Calculations on N on O's site in amorphous In-Ga-Zn oxide (In:Ga:Zn = 2:1:3) (at an O site originally bonded to Ga at 1.78 Å, Zn at 1.88 Å, Zn at 1.97 Å, Fermi level at the conduction band minimum, against ½N2 and ½O2) with HISS (remark: a learned potential made the glass; not checked against measurements, and a related check on crystals missed; one site in one model) yield an energy required to form the defect in charge state +1 of 5.61 eV and an energy required to form the defect in charge state -1 of 4.14 eV.
With harmonic transition-state theory on RPBE//rev-vdW-DF2, we obtain for the surface reaction NiO(Me-amd)(ads) → Ni(Me-amd)(ads) + O(ads) on Ni(111) (Me-amd: N,N'-dimethylacetamidinate) a decadic logarithm of the forward rate coefficient in s⁻¹ at 200 °C of 12.0, a decadic logarithm of the forward rate coefficient in s⁻¹ at 300 °C of 12.2, a decadic logarithm of the forward rate coefficient in s⁻¹ at 400 °C of 12.3 and a log10(k_rev/s⁻¹) at 300 °C, per site at unit coverages of 11.5.